Calculated properties

Ru2Y5 [C2/c] | r2SCAN | bulk modulus: 62 GPa
Cd31CrO16Te16 [C2] | r2SCAN | bulk modulus: 66 GPa